Simulation summary

polar Pca2₁ Hf0.5Zr0.5O2 with anion-site C at 1.56% and charge-compensating O vacancies at 1.56% of the O sites, stress-free, one quasi-random Hf16Zr16CO62 cell, uniform polarization reversal with oxygen crossing the cation planes, through Pbcm by DFT (r2SCAN) (remark: the same calculation in r2SCAN+rVV10 missed its lab check; real films switch at far lower fields) → intrinsic coercive field from the maximum slope of the switching path, forward 17.8 MV/cm, ideal coercive field from the steepest point of the switching energy profile, backward 18.5 MV/cm
polar orthorhombic (Pca21) Hf0.5Zr0.5O2 with Er on 6.25% of the cation sites and compensating vacancies on 1.56% of the O sites, (001) film at -2% biaxial strain, one quasi-random Hf15Zr15Er2O63 cell, uniform polarization reversal with oxygen crossing the cation planes, through Pbcm by DFT (LDA) (remark: the same calculation in r2SCAN+rVV10 missed its lab check; real films switch at far lower fields) → intrinsic coercive field from the maximum slope of the switching path, forward 19.9 MV/cm, ideal coercive field from the steepest point of the switching energy profile, backward 18.5 MV/cm
Be-Hf co-doped wurtzite AlN with 12.5% Be and 12.5% Hf on the cation sites, stress-free, one quasi-random Al36Be6Hf6N48 cell, uniform polarization reversal through the layered hexagonal structure by DFT (LDA) (remark: the same calculation in r2SCAN+rVV10 missed its lab check; real films switch at far lower fields) → intrinsic coercive field from the maximum slope of the switching path, forward 16.8 MV/cm, ideal coercive field from the steepest point of the switching energy profile, backward 17.0 MV/cm
wz-Al0.75Sc0.25N with O impurities on 6.25% of anion lattice sites, compensated by vacancies on 2.08% of cation lattice sites, (0001) film at +2% biaxial strain, one quasi-random Al35Sc12N45O3 cell, uniform polarization reversal through the layered hexagonal structure by DFT (LDA) (remark: the same calculation in r2SCAN+rVV10 missed its lab check; real films switch at far lower fields) → intrinsic coercive field from the maximum slope of the switching path, forward 15.3 MV/cm, ideal coercive field from the steepest point of the switching energy profile, backward 14.0 MV/cm
polar o-ZrO2 with 6.25% of the cations replaced by In and 1.56% of the O sites left vacant as compensation, (111) film at 0% biaxial strain, one quasi-random Zr30In2O63 cell, uniform polarization reversal with oxygen crossing the cation planes, through Pbcm by DFT (r2SCAN) (remark: the same calculation in r2SCAN+rVV10 missed its lab check; real films switch at far lower fields) → intrinsic coercive field from the maximum slope of the switching path, forward 16.8 MV/cm, ideal coercive field from the steepest point of the switching energy profile, backward 15.6 MV/cm
polar o-Hf0.5Zr0.5O2 with 12.5% of the cations replaced by Gd and 3.12% of the O sites left vacant as compensation, (111) film at 0% biaxial strain, one quasi-random Hf14Zr14Gd4O62 cell, uniform polarization reversal with oxygen crossing the cation planes, through Pbcm by DFT (r2SCAN) (remark: the same calculation in r2SCAN+rVV10 missed its lab check; real films switch at far lower fields) → intrinsic coercive field from the maximum slope of the switching path, forward 22.5 MV/cm, ideal coercive field from the steepest point of the switching energy profile, backward 29.3 MV/cm
wurtzite-type ZnS with cadmium substituted on 8.33% of the cation sites, stress-free, one quasi-random Zn44Cd4S48 cell, uniform polarization reversal through the layered hexagonal structure by DFT-PBEsol (remark: the same calculation in r2SCAN+rVV10 missed its lab check; real films switch at far lower fields) → intrinsic coercive field from the maximum slope of the switching path, forward 38.0 MV/cm, ideal coercive field from the steepest point of the switching energy profile, backward 38.0 MV/cm
polar orthorhombic (Pca21) HfO2 with In on 6.25% of the cation sites and compensating vacancies on 1.56% of the O sites, (111) film at 0% biaxial strain, one quasi-random Hf30In2O63 cell, uniform polarization reversal with oxygen crossing the cation planes, through Pbcm by r²SCAN+rVV10 (remark: this method missed its lab check; real films switch at far lower fields) → intrinsic coercive field from the maximum slope of the switching path, forward 19.9 MV/cm, ideal coercive field from the steepest point of the switching energy profile, backward 18.9 MV/cm
polar Pca2₁ Hf0.5Zr0.5O2 with anion-site N at 3.12% and charge-compensating O vacancies at 1.56% of the O sites, (001) film at 0% biaxial strain, one quasi-random Hf16Zr16O61N2 cell, uniform polarization reversal through the tetragonal structure by r²SCAN+rVV10 (remark: this method missed its lab check; the tetragonal structure is distorted; real films switch at far lower fields) → intrinsic coercive field from the maximum slope of the switching path, forward 13.6 MV/cm, ideal coercive field from the steepest point of the switching energy profile, backward 10.4 MV/cm
polar o-HfO2 with 12.5% of the cations replaced by Tb and 3.12% of the O sites left vacant as compensation, stress-free, one quasi-random Hf28Tb4O62 cell, uniform polarization reversal with oxygen crossing the cation planes, through Pbcm by r²SCAN+rVV10 (remark: this method missed its lab check; real films switch at far lower fields) → intrinsic coercive field from the maximum slope of the switching path, forward 21.3 MV/cm, ideal coercive field from the steepest point of the switching energy profile, backward 30.3 MV/cm
wurtzite AlN with Li on 8.33% of the cation sites and Ti on 16.7% of the cation sites, stress-free, one quasi-random Al36Ti8Li4N48 cell, uniform polarization reversal through the layered hexagonal structure by r²SCAN+rVV10 (remark: this method missed its lab check; real films switch at far lower fields) → intrinsic coercive field from the maximum slope of the switching path, forward 13.7 MV/cm, ideal coercive field from the steepest point of the switching energy profile, backward 15.2 MV/cm
wurtzite GaN with Sr on 25% of the cation sites and Zr on 25% of the cation sites, stress-free, one quasi-random Ga24Sr12Zr12N48 cell, uniform polarization reversal through the layered hexagonal structure by DFT (LDA) (remark: the same calculation in r2SCAN+rVV10 missed its lab check; real films switch at far lower fields) → intrinsic coercive field from the maximum slope of the switching path, forward 26.8 MV/cm, ideal coercive field from the steepest point of the switching energy profile, backward 19.4 MV/cm